DFT results

Within PBE+D3(BJ), monoclinic WMoS4 (Cm) (-3.6% (100) biaxial strain, out-of-plane dimension fixed) is found to have a harmonic mean of the directional hole effective masses of 0.808 m0, a total energy per atom referenced to zero strain of 46.14 meV per atom and a direction-averaged in-plane stress σ_ip (positive for tension) of -12.57 GPa. Within GGA-PBE, rhombohedral La2ScAlO6 (R-3) (under biaxial strain of -0.8% in the (0001) plane) is found to have a volume of 12.2 Å3/atom. rhombohedral Li2TiWO6 (R3) was studied in GGA-PBE, where its harmonic mean of the directional hole effective masses equals 1.945 m0. Within GGA-PBE, orthorhombic PbSnSTe (Pmmn) (+1.2% axial strain in the [001] direction) is found to have a total energy per atom referenced to zero strain of 0.621 meV per atom and a σ (uniaxial, tension positive) of 0.572 GPa.